Simulation summary

Crystal & Symmetry & Method & Remark & Formation energy [eV per atom] \\
\hline
SnGe6C & R3m, No. 160 & DFT (PBEsol) & - & 0.3 \\
SrCu2Si2 & I4/mmm, No. 139 & WC & doubtful: it includes the strain energy of another functional's geometry & -0.4 \\
Mo2NiAl3 & R-3m & DFT (LDA) & - & -0.4 \\
Sc4Al3N7 & R3m & DFT (r2SCAN) & - & -1.8 \\
Al3GaAsSb3 & Pmm2 & hybrid DFT (HSE06) & - & -0.3 \\
Sc2PdAg & P4/mmm, No. 123 & DFT (PBEsol) & - & -0.6 \\
Cd3BeS2Te2 & R3m, No. 160 & DFT (PBEsol) & - & -0.5 \\
HgP2 & C2/m, No. 12 & hybrid DFT (HSE06) & doubtful: it includes the strain energy of another functional's geometry & 0.4 \\
VWGe2Si2 & C2/m, No. 12 & r²SCAN+D3(BJ)+SOC & - & -0.2 \\
In4PNSb2 & R3m, No. 160 & DFT (PBEsol) & - & 0.2 \\
Mg2NiSi & P63/mmc, No. 194 & DFT (r2SCAN) & - & -0.3 \\
Rb2HfCl2I4 & C2/m, No. 12 & mBEEF & doubtful: it includes the strain energy of another functional's geometry & -1.7 \\
CGe2Si2 & Imm2 & DFT (r2SCAN) & - & 0.4 \\
NaYRuH6 & F-43m, No. 216 & RPA@r²SCAN & - & -0.5 \\
B4PAsSb2 & R3m & rSCAN & - & 0.1 \\
BaPtIn5 & P4/mmm, No. 123 & DFT (PBEsol) & - & -0.4 \\
Ca2TaNO3 & Cmcm & hybrid DFT (HSE06) & - & -2.6 \\
BaMnSi & P4/nmm, No. 129 & vdW-DF-cx & doubtful: it includes the strain energy of another functional's geometry & -0.2 \\
SrPdNi & Imma, No. 74 & hybrid DFT (HSE06) & - & -0.3 \\
B2NP & Pmc21, No. 26 & GAM & - & -0.1 \\
AuPt2Zn & P4/mmm & PET-OMat-S (machine-learned potential) & - & -0.3 \\
LiInTe2 & R-3m & DFT (PBEsol) & - & -0.5 \\
Mg2TiSn & P4/mmm & DFT (r2SCAN) & - & -0.2 \\
WRh2 & Cmcm, No. 63 & hybrid DFT (HSE06) & - & -0.3 \\
Hf6CuAg5 & Cmm2, No. 35 & DFT (r2SCAN) & - & -0.1 \\
Hg4Zn3Se2Te5 & R3m, No. 160 & BEEF-vdW & - & -0.2 \\
Sn3CSi6 & Cm, No. 8 & PET-OMAD-S (machine-learned potential) & - & 0.2 \\
AgLiHgSiTe4 & I-4, No. 82 & SevenNet-l3i5 (machine-learned potential) & - & -0.3 \\
ZrPtGa2 & Cmcm, No. 63 & hybrid DFT (HSE06) & - & -0.9 \\
InSb2 & P-3m1, No. 164 & DFT (PBEsol) & - & 0.0 \\
TaW3CN3 & Pmm2 & hybrid DFT (HSE06) & - & -0.4 \\
Na2HfTeO6 & R-3, No. 148 & DFT (r2SCAN) & - & -2.3 \\